Calculated properties

Calculations on As on the O site in alpha-Al2O3 [R-3c] (charge 0, spin 1/2, about C2 symmetry, nucleus: Al with 6 O at 1.86 to 1.97 Å, 4.72 Å from the atom with the most spin, mean of 2 alike) with r2SCAN on HSE06 geometries yield a ²⁷Al C_Q of 1.80 MHz and an integrated spin magnetization in the atom's Voronoi volume of 0.006 electrons. Calculations on an Al monovacancy paired with H in an interstitial position in aluminum nitride AlN (charge +1, spin 3/2, about Cs symmetry, nucleus: Al with 4 N at 1.87 to 1.88 Å, 1.88 Å from the atom with the most spin, mean of 2 alike, the higher in isotropic coupling's size of 2 such) with PBEsol on HSE06 geometries (remark: a state with opposed spins is lower; the ground state is unsure; the sign means little, as η is near 1) yield a ²⁷Al C_Q of 2.71 MHz.